DFT results

crystal, symmetry, case, functional, result
monoclinic arsenic(III) selenide, C2/m, "2D sheet, 1L", PBE+D3(BJ), IP 5.11 eV
monoclinic Sc2SbAsSe4Te2, Pm, -, PBE+D3(BJ), CBM effective mass 0.55 mₑ
orthorhombic WMo2, Fmmm, -, PET-OMat-S (machine-learned potential), heat of formation 0.00 eV atom⁻¹
LiAg, R-3m, -, GGA-PBE, calculated electronic band gap 0.00 eV
YSc4N5, I4/m, -, LAK, calculated electronic band gap 0.60 eV
orthorhombic TaMoS4, Pmmn, "As substituting for S (next to 1 Mo and 2 Ta), substitution level 1/16", r²SCAN+D3(BJ), cell parameter a 3.259 Å; lattice parameter b 12.24 Å; unit cell dimension c 5.641 Å; average of the 3 shortest interatomic distances from the doping site 2.579 Å; relative change in volume per atom 0.474 %
hexagonal NbAl (11-20) surface, P-6m2, 7.3 Å thin film, GGA-PBEsol, electron work function 3.87 eV
Fe2Co, Fmmm, -, GGA-PBE, heat of formation -0.02 eV atom⁻¹
rhombohedral InGaO3 (0001) surface, R-3, 18.8 Å thin film, PBE+D3, electron affinity 4.41 eV
tetragonal CoAg2Cu, P4mm, -, EAM (force field), bulk modulus K 124 GPa
TaAsBr, R3m, "sheet, 2 layers", PBE+D3(BJ), mean density of states in a window of roughly ±0.2 eV centred on E_F 0.999 states/eV per atom
antifluorite dipotassium sulfide (111) surface, -, 12.5 Å thin film, LDA, surface energy per unit area 0.23 J/m^2